According to r2SCAN, RbCa2NpO6 (R3) has a ΔE to next CB of 0.87 eV, an effective hole mass of 8.4 m_e, a hole density-of-states effective mass of 6.1 m_e, a hole effective density of states (Nv) at 300 K of 3.7e+20 per cm³ and a ΔE(VB1–VB2) of 0.07 eV.
According to r2SCAN, K2NaMoO3F3 (P4_2nm) has a ΔE to next CB of 0.00 eV, a hole density-of-states effective mass of 49 m_e, a hole effective density of states (Nv) at 300 K of 8.7e+21 per cm³ and a ΔE(VB1–VB2) of 0.00 eV.
At the r2SCAN level, NaLiCeF6 (P-31c) shows a ΔE to next CB of 0.00 eV, an effective hole mass of 11 m_e, a hole density-of-states effective mass of 20 m_e, a hole effective density of states (Nv) at 300 K of 2.3e+21 per cm³ and a ΔE(VB1–VB2) of 0.00 eV.
At the r2SCAN level, K2CeTeO6 (Fm-3m) shows a ΔE to next CB of 0.11 eV, an effective hole mass of 2.0 m_e, a hole density-of-states effective mass of 8.5 m_e, a hole effective density of states (Nv) at 300 K of 6.2e+20 per cm³ and a ΔE(VB1–VB2) of 0.00 eV.